Simulation summary

Formula, Symmetry, System, Functional, Remark, "Solute-induced change in volume ΔV per atom of molybdenum, referenced to the pure matrix [Å^3]"
Cu, "Fm-3m, No. 225", "ordered alloy with molybdenum at a site fraction x = 1/16 on the copper sublattice, neutral Cu15Mo cell of symmetry Im-3m", r²SCAN, good to about 1 Å³, 5.7